r²SCAN run on wurtzite AlN (P63mc), Sc on Al's site next to Si on Al's site, charge -1, C1 symmetry, atom: the defect's Si, with 3 N, 1 Al and 1 Sc as neighbours finished: Einstein frequency along the stiffest axis (all other atoms fixed) = 550 cm^-1, middle principal Einstein frequency of the atom with the rest of the lattice held fixed = 498 cm^-1, Einstein-oscillator wavenumber ν̃_E for one atom vibrating along its axis of smallest force constant in an otherwise rigid lattice = 338 cm^-1